Simulation summary

## ordered Ge0.25Si0.75O2 (P2/m)
GW (G0W0@PBE) results
calculated min. direct gap: 6.554 eV

## Na3BrI2 (P-3m1), +3% biaxial strain in the (0001) plane, other dimensions held
GW (G0W0@PBE) results
calculated min. direct gap: 5.272 eV